DFT results

formula & system & functional & remark & result \\
\hline
non-crystalline InGaZnO4 & O atom (bonded to 3 In and 1 Zn; 2.46 Å from the defect) at an O vacancy holding one H (charge -1; as H on metal; the missing O was bonded to 2 In and 1 Zn; nearest metals In at 2.0 Å, In at 2.1 Å, Zn at 2.4 Å, Ga at 2.8 Å and Ga at 2.9 Å) & r2SCAN & such values missed their lab check; a learned potential made the glass; metals trap two of the electrons, and in HSE06 such forms are almost never as stable as charge +1 & oxygen-17 quadrupolar coupling C_Q -2.71 MHz; electric-field-gradient (EFG) asymmetry η 0.72 \\
amorphous In-Ga-Zn oxide (In:Ga:Zn = 1:2:1) & O atom (bonded to 2 In and 1 Ga; 3.18 Å from the defect) at an O vacancy (charge +2; the missing O was bonded to 3 In; nearest metals In at 2.3 Å, In at 2.5 Å, In at 2.7 Å, Ga at 3.3 Å and Ga at 3.9 Å) & LAK on r2SCAN geometries & such values missed their lab check; a learned potential made the glass & oxygen-17 quadrupolar coupling C_Q 5.05 MHz \\
In-Ga-Zn oxide (amorphous, 5:1:3 metal atomic ratio) & O atom (bonded to 1 In and 3 Zn at 1.84 to 2.21 Å), defect-free quenched configuration #1 & LAK on r2SCAN geometries & such values missed their lab check; a learned potential made the glass & oxygen-17 quadrupolar coupling C_Q -2.23 MHz \\
non-crystalline Ga2O3 & O atom (bonded to 3 Ga; to 4 Ga without the defect; 3.00 Å from the defect) at an O vacancy (charge +2; the missing O was bonded to 2 Ga; nearest metals Ga at 2.4 Å, Ga at 2.7 Å, Ga at 3.0 Å, Ga at 3.3 Å and Ga at 3.5 Å) & HSE06 on r2SCAN geometries & such values missed their lab check; a learned potential made the glass & oxygen-17 quadrupolar coupling C_Q 4.05 MHz \\
amorphous In-Ga-Zn oxide (In:Ga:Zn = 4:2:3) & O atom (bonded to 3 In; 3.87 Å from the defect) at interstitial H (charge -1; as H on metal; nearest metals In at 1.7 Å, In at 2.4 Å, In at 3.1 Å, Zn at 3.3 Å and Zn at 3.6 Å) & r2SCAN & such values missed their lab check; a learned potential made the glass; usually not the lowest form at this charge & oxygen-17 quadrupolar coupling C_Q 4.33 MHz; electric-field-gradient (EFG) asymmetry η 0.47 \\
indium zinc oxide (amorphous, 1 In per 5 Zn) & O atom (bonded to 4 Zn at 1.97 to 2.02 Å), defect-free quenched configuration #2 & HSE06 on r2SCAN geometries & such values missed their lab check; a learned potential made the glass & oxygen-17 quadrupolar coupling C_Q 3.03 MHz \\